CH₃CH₂OH(ads) → CH₃CH₂O(ads) + H(ads) on Rh(111) at a PF₃ precoverage of 3.0 nm⁻², 1.01 nm² cell by rev-vdW-DF2 (remark: this method missed its lab check on clean surfaces' barriers; any barrier to entering the layer is left out) => transition-state energy referenced to the vapor-phase reactant -0.03 eV
decomposition of (CH₃)₂NNH₂* to CH₃N(CH₂)NH₂* + H* on the (0001) surface of ruthenium precovered with ethylbenzene at 1.3 molecules per square nanometer, 1.59 nm² cell, PhEt: ethylbenzene by rev-vdW-DF2 (remark: this method missed its lab check on clean surfaces' barriers; any barrier to entering the layer is left out) => transition-state energy referenced to the vapor-phase reactant -0.70 eV